Calculations on ZnAg2Ba2O2Se2 in I4/mmm, No. 139 with r2SCAN meta-GGA yield a unit-cell parameter a of 4.226 Å, a c of 20.27 Å, a volumetric mass density of 6.842 g/cm3, a mean NN distance of 2.543 Å and a mean interatomic distance between zinc and its 4 nearest neighbouring atoms of 2.113 Å.